DFT results

Crystal  Case  Functional  Remark  Γ-valley offset from the conduction band edge in the undoped material [eV]  Doping-induced shift of the Γ valley relative to the conduction band edge [eV]  Ec(0.81 ΓX) − E_CBM in the undoped host [eV]
diamond-cubic Ge (Fd-3m) with 3.12% of its atoms replaced by Ti (1.4×10²¹ cm⁻³)  periodic array of neutral dopants, at the undoped r2SCAN lattice, no spin-orbit coupling, conduction band edge taken at L  LAK on r2SCAN geometries  not checked against measurements  0.032  0.081  0.301